First-principles data

We ran r2SCAN+rVV10 on ordered Hf$_{0.5}$Zr$_{0.5}$NI [Pmm2, No. 25] and found that its average electron effective mass is 0.47 mₑ.